* defect chalcopyrite cadmium gallium sulfide in I-4: SCAN E_f -0.82 eV atom⁻¹
* BiSbO4 in Cmmm: GGA-PBEsol E_f -1.36 eV atom⁻¹
* LiAgBi2O6 in R32: MACE-MPA-0 (machine-learned potential) E_f -1.02 eV atom⁻¹
* ReNiP in Pnma: PET-OMat-S (machine-learned potential) E_f -0.26 eV atom⁻¹
* PbSrHf2O6 in Fm-3m: r²SCAN E_f -3.28 eV atom⁻¹
* SnIn2Se4 in I-4m2: PET-OMat-S (machine-learned potential) E_f -0.39 eV atom⁻¹
* LaLuY2O6 in P3m1: GGA-PBE E_f -3.50 eV atom⁻¹
* Y2Al3N5 in R-3m: GGA-PBEsol E_f -1.34 eV atom⁻¹